First-principles data

With optB88-vdW//r2SCAN+rVV10, we obtain for the reaction MoF6 → MoF5* + F* on clean (111) surface of platinum (1.07 nm² of surface per supercell) (remark: r2SCAN+rVV10 missed its lab check on barriers; a higher saddle may lie on the way; its electronic state is in doubt) an E_TS relative to the separated reactants of 0.51 eV.